Computed values

Crystal; Space group; Method; Calculated direct gap Eg^dir [eV]
NaGeB6; Cmcm; HSE; 3.17